DFT results

When Al on Hf's site in a stack of amorphous HfO2 and amorphous SiO2 between TiN(001) electrodes with 1.7 more O per nm² (5.8 Å from the electrode's outer plane at interface 1 (with the amorphous HfO2), in the amorphous HfO2, at a site bonded to 7 O, 8.6×10¹³ per cm²) is calculated with DFT (r2SCAN) (remark: one site in one model; includes a wider rearrangement of the stack; not checked against measurements), the formation energy at the electrode's Fermi level (against fcc Al and hcp Hf) is 1.28 eV. We ran LAK on Cl_O point defect in a-Al2O3 sandwiched by Ru(0001) contacts (site in the amorphous Al2O3 film with 3 Al bonds, 8.4 Å from the electrode's outermost plane at interface 1, 10.5×10¹³ cm⁻²) (remark: one site in one model; includes another atom's leaving its site; includes a wider rearrangement of the stack; a lone defect's would differ; not checked against measurements) and found that its formation energy at the electrode's Fermi level (against Cl2 molecules and O2 molecules) is 1.46 eV. When V_O in TiN(001)/m-HfO2(010)/TiN(001) with 7.5 additional O/nm² (7.1 angstrom from the electrode's outer atomic plane at interface no. 1, inside monoclinic HfO2, bonding partners 4 Hf, 9.4×10¹³ per square centimetre) is calculated with LAK (remark: one site in one model; only metastable here; a lone defect's would differ; not checked against measurements), the formation energy at the electrode's Fermi level (against O2 molecules) is 6.28 eV, the scavenging energy to move this site's O into the electrode (negative if favourable) (on an inner site of the electrode's N, which is pushed towards the interface or into it) is 5.70 eV, the scavenging energy to move this site's O into the electrode (negative if favourable) (in a vacancy of N that the electrode already has) is 1.09 eV and the energy to move this site's O to the nearer interface (negative if favourable) is 4.03 eV.